Calculated properties

Within TASK on r²SCAN+rVV10 geometries, a shorted capacitor of monoclinic (P21/c) ZrO2 (001) between Ir(110) electrodes (8 cation planes thick, clamped to the polar phase's lattice, twofold axis a along the polar phase's long axis, fcc Ir strained to fit the film, abrupt single-domain model) (remark: not checked against measurements) is found to have an OOP electric field magnitude in the film of 0.0 MV/cm.